crystal	case	functional	remark	result
all-amorphous SiO2-on-InGaZnO4 stack	O atom (bonded to 2 Si at 1.79 to 1.91 Å and 1 In at 2.19 Å; 2.4 Å from the defect's centre; 0.4 Å into the amorphous SiO2 from the interface) at interstitial O (charge -2; 1.6 Å into the amorphous SiO2 from the interface) in a stack	r²SCAN ΔSCF on HSE06 geometries	atoms' shifts narrowly missed their lab check; one small model of the interface; includes a wider rearrangement of the stack; atoms move off their sites	ΔBE (O 1s, same atom, with defect minus without) -2.64 eV
clean (111) facet of bixbyite-structured In2O3	surface In atom (bonded to 5 O, and to F of the adsorbate; 1.0 Å below the adsorbate-free surface's top heavy atom; one of 4 alike) beside reacted NF3 (split into NO (with O from the slab, on O) and 3 × F (on In)), coverage 0.56 per nm²	r²SCAN on r²SCAN+rVV10 geometries	other products may be lower	ground-state QTAIM charge of In 1.97 e; Bader charge of In with the core hole (hole charge included) 2.40 e; spread of the In 3d5/2 initial-state shifts across like atoms (highest minus lowest) 0.47 eV
amorphous In-Ga-Zn oxide (In:Ga:Zn = 1:2:1)	Ga atom (bonded to 4 O; 2.77 Å from the defect) at an O vacancy holding two H (charge +2; as one H on metal and a hydroxyl; the missing O was bonded to 2 Ga and 1 Zn; nearest metals Ga at 1.6 Å, Zn at 2.7 Å, Ga at 2.8 Å, Ga at 2.8 Å and Ga at 3.1 Å)	r²SCAN	such values missed their lab check; a learned potential made the glass	⁷¹Ga quadrupolar coupling constant C_Q 27.9 MHz; quadrupole asymmetry parameter η 0.28
fluorine-terminated m-ZrO2(-111) with a F surface density of 18.0 nm⁻²	reaction ZrH* + F* + SiH4(g) → ZrH2* + SiH3F(g) at a top Zr atom (originally bonded to 6 F; already out on the surface, 6.4 Å from its lattice site), in a rebuilt form of the surface, 1.33 nm² cell	ωB97M-V//r²SCAN+rVV10	not checked against measurements; includes a rearrangement of the surface; the surface has many rebuilt forms, and lower ones may exist; the surface is metastable, as it has a lower form	ligand uptake energy (negative = exothermic) 0.78 eV
N on O's site in amorphous Ga-Zn oxide (Ga:Zn = 5:1)	-	DD-PBE0	a learned potential made the glass; not checked against measurements, and a related check on crystals missed	RMS deviation of the O vacancy filling reaction energy from its site average (source ½N2, q = 0 unfilled and -1 filled, electron chemical potential at the CBM) 0.42 eV
(0001)-oriented AlN with three-quarters of a monolayer of fluorine atoms, referenced to the topmost aluminum layer	Cl atom (bonded to B) of intact adsorbed BCl3, coverage 1.00 per nm²	r²SCAN on r²SCAN+rVV10 geometries	the slab has an unscreened polarization field; a bond of the surface opens	ground-state QTAIM charge of Cl -0.65 e; Bader charge of Cl with the core hole (hole charge included) 0.10 e; core-hole-induced increase in the adsorbate's Bader electron count (overestimates CT) 0.14
amorphous Ga-Zn-O with Ga:Zn = 1:1	O atom (bonded to 2 Ga and 1 Zn at 1.82 to 1.95 Å), defect-free, quenched sample 3	HSE06 on r²SCAN geometries	such values missed their lab check; a learned potential made the glass	¹⁷O QCC (C_Q) 4.17 MHz
reaction Ru(CH2CHCHCH2)(PhEt)* → Ru(CH2CHCHCH2)* + PhEt* on Ru(0001) precovered with 10.1 H per nm²	1.59 nm² cell, PhEt: ethylbenzene	r²SCAN+rVV10//rev-vdW-DF2	the same calculation in rev-vdW-DF2 missed its lab check on clean surfaces' barriers; an adsorbate's ring lies on the surface, and has nearly left its metal; the search may have missed a lower arrangement of the layer	reaction barrier measured from the adsorbed reactant 0.20 eV
unsupported (101) thin film of I41/amd anatase TiO2 with a thickness of 6 metal-atom layers	2×1 cell, bare, doped with 1 Zr for Ti per 39 Å² cell, dopants in the outermost cation layer	LDA on r²SCAN+rVV10 geometries	the same calculation in r2SCAN+rVV10 missed its lab check	segregation energy from the film's middle (negative if favorable) -0.133 eV per Zr
polar orthorhombic (Pca21) Hf0.25Zr0.75O2 with Al on 12.5% of the cation sites and compensating vacancies on 3.12% of the O sites	stress-free, one quasi-random Zr21Hf7Al4O62 cell, single domain, axis 1 the long one and 3 along the polarization as counted from fluorite	r²SCAN+rVV10	not checked against measurements; a more distorted form of the stress-free polar phase is lower	piezoelectric coefficient e31 -2.28 C/m2; piezoelectric coefficient e32 -2.45 C/m2; piezoelectric coefficient e15 -0.08 C/m2; piezoelectric coefficient e24 0.60 C/m2
the reaction CH3CH(CH3)OH* → CH3CH(CH3)O* + H* on Mo(110) precovered with 3.6 PF3 per nm²	1.12 nm² cell	harmonic transition-state theory on rev-vdW-DF2	this method missed its lab check on clean surfaces' barriers; any barrier to entering the layer is left out; may be too fast, as any rise to the separated fragments isn't counted	log10(sr) at 300 °C, with sr the reactive sticking coefficient without blocking by the layer 0.0
the gas-phase dissociative ionization e⁻ + Al(OEt)3 → Al(OEt)2⁺ (rearranged) + OEt + 2 e⁻	-	CCSD(T)//ωB97X-D3(BJ)	not checked against measurements; a structure keeps a stray imaginary mode	thermochemical threshold at 0 K 11.64 eV